Simulation summary

Within PBEsol, La47NbAl16 (I4/mmm) is found to have an elastic shear modulus of 25 GPa and a tensile modulus of 62 GPa. Within r²SCAN, the (10-10) surface of Rb2Si4O9 (P63/m) is found to have a surface formation energy of 1.10 J/m2. Within LDA, Ni6GeP2 (P-62c) is found to have an elastic shear modulus of 53 GPa and a tensile modulus of 147 GPa. Within r²SCAN+rVV10, the (010) surface of Ra2Ta2O7 (Cmcm) is found to have a surface formation energy of 0.47 J/m2. RbTiO2 (R-3m) was studied in r²SCAN, where its volume per atom equals 13.8 Å³ per atom. Cs2CuSbSe4 (I-4) was studied in HSE06, where its calculated energy gap equals 1.51 eV. Within r²SCAN, the (100) surface of NbFeSn (F-43m) is found to have an electron work function of 3.66 eV. BaAc2GeSe2 (P-3m1) was studied in r²SCAN+rVV10, where its elastic shear modulus equals 31 GPa and its tensile modulus equals 78 GPa. Within the study of a defect (r²SCAN, against HSE06's band edges), substitutional B on the Si site in wurtzite-derived beryllium silicon nitride is found to have a formation energy of the defect with the Fermi level at mid-gap, under growth conditions that favour it of 0.94 eV. Within r²SCAN, CsY2Au6 (P6/mmm) is found to have an elastic shear modulus of 15 GPa and a tensile modulus of 40 GPa. Within r²SCAN+rVV10, Cs2ThSb2 (Ibam) is found to have a heat of formation of -0.67 eV/atom. ThTc4Ge2 (Pnnm) was studied in r²SCAN, where its net magnetization equals 0.00 μB per atom.